| Crystal | System | Theory | Remark | Result |
|---|---|---|---|---|
| hydroxylated α-cristobalite SiO2(101) (single silanols, 4.9 OH/nm²) | band of the Hf-O stretch of OH bonded to Hf (the 3rd highest in wavenumber of 3 such; one mode per cell) at the reacting site after the step O-Hf(C5H5)(OH)2* + H2O → O-Hf(OH)3* + CpH (earlier: HfCp(NMe2)3 binds at O-H and loses NMe2 as HNMe2, then H2O replaces the grafted group's NMe2 with OH, releasing HNMe2 (twice)), 1.6 nm² cell | rev-vdW-DF2 | the product may have lower forms | mean internuclear distance r of the bonds taking part in the stretch 2.013 Å |
| hydroxylated α-Al2O3(0001) surface with 15.3 bridging OH groups per nm² | band of the O-H stretch of hydrogen-bonded OH bonded to two Al (the lower in wavenumber of 2 such; one mode per cell) at the reacting site before the step O-H* + O-HfCl3* → (O)2HfCl2* + HCl (earlier: HfCl4 binds at O-H and loses Cl as HCl), 1.4 nm² cell | r²SCAN+rVV10 | - | mean internuclear distance r of the bonds taking part in the stretch 0.972 Å; bond-projected interatomic force constant in Cartesian coordinates 44.3 eV/Å²; H···O hydrogen-bond length 2.07 Å |
| clean W(110) surface | band of the C-C stretch of C bonded to three C and Ru (mixed with the antisymmetric deformation of CH3 bonded to C; one mode per cell) at the reacting site after the step Ru(dmbd)(CO)3 → Ru(dmbd)(CO)2* + CO* (dmbd = 2,3-dimethylbutadiene), 1.1 nm² cell | r²SCAN+rVV10 | the product may have lower forms | mean internuclear distance r of the bonds taking part in the stretch 1.435 Å; bond-projected interatomic force constant in Cartesian coordinates 25.4 eV/Å²; relative weight of the specified vibration in the band 36 % |
| bare Ge(100), with buckled dimers (p(2×2)) | band of the symmetric C-H stretch of CH2 bonded to C and N (the higher in wavenumber of 2 such; 2 modes per cell) at the reacting site after the step Hf(NEtMe)4 → Hf(NEtMe)3* + NEtMe*, 1.3 nm² cell | r²SCAN+rVV10 | the product may have lower forms | mean internuclear distance r of the bonds taking part in the stretch 1.099 Å; bond-projected interatomic force constant in Cartesian coordinates 28.0 eV/Å² |
| bare Ru(0001) | band of the symmetric Ru-Ti stretch of Ti bonded to two Cl and four Ru (mixed with the symmetric Ti-Cl stretch of Cl bonded to Ru and Ti; one mode per cell) at the reacting site after the step TiCl3* → TiCl2* + Cl* (earlier: TiCl4 dissociates at its bond to Cl), 1.0 nm² cell | DFT (PBEsol) | the product may have lower forms | mean internuclear distance r of the bonds taking part in the stretch 2.424 Å |
| amorphous InGaZnO4 with 6.9 OH per nm² | band of the Ga-O stretch of OH bonded to Ga (the higher in wavenumber of 2 such; one mode per cell) at the reacting site before the step O-ZrCl3* + H2O → O-ZrCl2(OH)* + HCl (earlier: ZrCl4 binds at O-H and loses Cl as HCl), 1.2 nm² cell | rev-vdW-DF2 | one small patch, and a learned potential made the glass; other bonds also changed, which the equation doesn't show | mean internuclear distance r of the bonds taking part in the stretch 1.805 Å |
| bare Mo(110) | band of the antisymmetric W-F stretch of F bonded to Mo and W (mixed with the Mo-F stretch of F bonded to Mo and W; one mode per cell) at the reacting site after the step WF4* → WF3* + F* (earlier: WF6 dissociates at its bond to F, then the fragment gives F to the face), 1.1 nm² cell | r²SCAN+rVV10 | the product may have lower forms | mean internuclear distance r of the bonds taking part in the stretch 1.986 Å; bond-projected interatomic force constant in Cartesian coordinates 11.7 eV/Å² |
| clean Rh(111) surface | band of the C-H stretch of CH3 bonded to N (the higher in wavenumber of 2 such; 2 modes per cell) at the reacting site after the step SiMe3(NMe2) → SiMe3* + NMe2*, 1.0 nm² cell | r²SCAN+rVV10 | the product may have lower forms | mean internuclear distance r of the bonds taking part in the stretch 1.098 Å; bond-projected interatomic force constant in Cartesian coordinates 28.4 eV/Å² |
| clean Ir(111) surface | band of the Ir-O stretch of O bonded to Ir and Mo (2 modes per cell) at the reacting site after the step MoO2Cl2 → MoO2Cl* + Cl*, 1.0 nm² cell | DFT (PBEsol) | the product may have lower forms | mean internuclear distance r of the bonds taking part in the stretch 2.098 Å |
| clean Cu(111) surface | band of the symmetric C-H stretch of CH3 bonded to Si (3 modes per cell) at the reacting site after the step SiMe3(NMe2) → SiMe3* + NMe2*, 0.9 nm² cell | DFT (PBEsol) | the product may have lower forms | mean internuclear distance r of the bonds taking part in the stretch 1.107 Å |
| (10-10)-oriented β-Si3N4 with 4.5 NH2 and 4.5 NH surface species per nm² | band of the Si-N stretch of NH2 bonded to Si (mixed with the antisymmetric Si-N stretch of NH bonded to two Si; 4 modes per cell) at the reacting site before the step N-H* + Hf(NMe2)4 → N-Hf(NMe2)3* + HNMe2, 1.3 nm² cell | rev-vdW-DF2 | - | mean internuclear distance r of the bonds taking part in the stretch 1.742 Å |
| hydroxylated hexagonal La2O3(0001) surface with 10.0 OH/nm² | band of the Hf-Cl stretch of Cl bonded to Hf (one mode per cell) at the reacting site after the step O-H* + O-HfCl3* → (O)2HfCl2* + HCl (earlier: HfCl4 binds at O-H and loses Cl as HCl), 1.2 nm² cell | r²SCAN+rVV10 | one of several forms of this termination; the product may have lower forms | mean internuclear distance r of the bonds taking part in the stretch 2.423 Å; bond-projected interatomic force constant in Cartesian coordinates 8.6 eV/Å² |